Formula	Symmetry	Theory	Result
HfSc2P3	C2/m, #12	DFT-r2SCAN	theoretical E_g^SOC 0.00 eV
NbVSi	Pnma	DFT-r2SCAN	bulk elastic modulus 207 GPa
RuNi2Cr	Pmmn, #59	DFT-r2SCAN	mean atomic volume 11.8 A^3/atom
Li2SiTe3	Cmc21	r²SCAN+rVV10	CBM effective mass 0.57 m_e
MgIn5Sn2	Pbam	DFT-r2SCAN	imaginary part of the interband dielectric function at 0.5 eV 193; imaginary part of the interband dielectric function at 0.75 eV 104; imaginary part of the interband dielectric function at 1 eV 71; imaginary part of the interband dielectric function at 1.25 eV 51; imaginary part of the interband dielectric function at 1.5 eV 34; imaginary part of the interband dielectric function at 2 eV 17
VNa3S4	P-42_1c, #114	DFT-r2SCAN	hole effective mass in the ab plane 4.1 m_e; hole effective mass along the c axis 3.9 m_e
Ta2CrAl3	R-3m	DFT-r2SCAN	L* 79; a* coordinate in CIELAB color space 0.00; b* value 2; C* value in CIELAB color space 2
Cs2SiAs2	Ibam, #72	r²SCAN+rVV10	number of electrons in occupied 5p states per Cs atom 5.9; barycentre of the filled part of the Cs 5p band referenced to the valence band edge E_v -9.64 eV; number of electrons in occupied 3p states per Si atom 2.5; number of electrons in occupied 4s states per As atom 1.7; barycentre of the filled part of the As 4s band referenced to the valence band edge E_v -10.12 eV; number of electrons in occupied 4p states per As atom 4.1